Calculated properties

H₄AsF [P6₃mc, no. 186] by PBEsol (remark: doubtful) → electron band mass 0.58 m0